Calculated properties

When W2Se3S [Cm] (+0.8% biaxial strain in the (001) plane) is calculated with r2SCAN+D3(BJ), the lattice parameter a is 11.41 Å, the b-axis lattice constant is 6.585 Å, the lattice parameter c is 7.480 Å, the density ρ is 8.710 g/cm³, the ⟨d_NN⟩ is 2.471 Å and the shortest W–neighbor distance in the first coordination shell is 2.408 Å.
We ran PBEsol on AsSSe2Tl3 [No. 8] (P = 8 GPa) and found that its lattice parameter a is 6.871 Å, its b-axis lattice constant is 9.001 Å, its lattice parameter c is 5.737 Å, its density ρ is 9.221 g/cm³ and its ⟨d_NN⟩ is 2.587 Å.